With r²SCAN+rVV10, we obtain for Sn-doped polar orthorhombic HfO2 (Pca2₁) with Sn on 6.25% of cation sites ((111) layer biaxially strained by -2%, one Hf30Sn2O64 quasirandom cell, no configurational averaging) an effective coordination number of Sn of 6.7, a mean bond length of Sn of 2.109 Å, an effective coordination number of Hf of 6.8, a mean bond length of Hf of 2.117 Å, an effective coordination number of O of 3.4 and a mean bond length of O of 2.115 Å.

With r²SCAN+rVV10, we obtain for perovskite-phase BaSnO3 ((111) film at 0% biaxial strain, space group Pm-3m) (remark: not checked against measurements) an effective coordination number of Sn of 6, a largest displacement of Sn from its ideal site of 0.00 Å and a largest displacement of O from its ideal site of 0.00 Å.

Calculations on t-HfO2 (space group P42/nmc) with 6.25% Sn on cation sites and 3.12% uncompensated V_O per O site (no applied stress, one SQS realization with cell contents Hf30Sn2O62) with r²SCAN+rVV10 yield an effective coordination number of Sn of 4.1, a mean bond length of Sn of 2.177 Å, an effective coordination number of Hf of 6.4, a mean bond length of Hf of 2.126 Å, an effective coordination number of O of 3.3 and a mean bond length of O of 2.129 Å.

Calculations on Sn-doped m-ZrO2 (space group P21/c), 6.25 cat.% Sn, with uncompensated O vacancies at 1.56% of O sites (no applied stress, one SQS realization with cell contents Zr30Sn2O63) with r²SCAN+rVV10 yield an effective coordination number of Sn of 5.5, a mean bond length of Sn of 2.175 Å, an effective coordination number of Zr of 6.6, a mean bond length of Zr of 2.139 Å, an effective coordination number of O of 3.4 and a mean bond length of O of 2.140 Å.

With r²SCAN+rVV10, we obtain for a (100) superlattice of rutile TiO2 and SnO2 (2 and 2 cation planes in turn, stress-free, space group Pc) (remark: not checked against measurements) an effective coordination number of Sn of 6, a largest displacement of Sn from its ideal site of 0.06 Å and a largest displacement of O from its ideal site of 0.10 Å.

With r²SCAN+rVV10, we obtain for tetragonal P42/nmc Hf0.5Zr0.5O2 with Sn substituting 37.5% of the cations (no applied stress, one SQS realization with cell contents Sn12Hf10Zr10O64) (remark: the tetragonal cell is distorted, and is tetragonal only on average) an effective coordination number of Sn of 5.7, a mean bond length of Sn of 2.062 Å, an effective coordination number of Hf of 5.9, a mean bond length of Hf of 2.106 Å, an effective coordination number of Zr of 6.2 and a mean bond length of Zr of 2.137 Å.

Calculations on anatase-phase TiO2 in which tin replaces 5 of the titanium atoms in 8 formula units (SQS, no configurational averaging, zero stress, space group: P2) with r²SCAN+rVV10 (remark: not checked against measurements) yield an effective coordination number of Sn of 6, a largest displacement of Sn from its ideal site of 0.04 Å and a largest displacement of O from its ideal site of 0.13 Å.

Calculations on Sn-doped polar orthorhombic Hf0.5Zr0.5O2 (Pca2₁) with Sn on 6.25% of cation sites ((001) layer biaxially strained by 0%, one Hf15Zr15Sn2O64 quasirandom cell, no configurational averaging) with r²SCAN+rVV10 yield an effective coordination number of Sn of 6.5, a mean bond length of Sn of 2.115 Å, an effective coordination number of Hf of 6.8, a mean bond length of Hf of 2.132 Å, an effective coordination number of Zr of 6.8 and a mean bond length of Zr of 2.145 Å.

With r²SCAN+rVV10, we obtain for Sn-substituted ZrO2 (monoclinic, P21/c) with a Sn cation fraction of 3.12% (no applied stress, one SQS realization with cell contents Zr31SnO64) an effective coordination number of Sn of 6.5, a mean bond length of Sn of 2.116 Å, an effective coordination number of Zr of 6.7, a mean bond length of Zr of 2.142 Å, an effective coordination number of O of 3.4 and a mean bond length of O of 2.142 Å.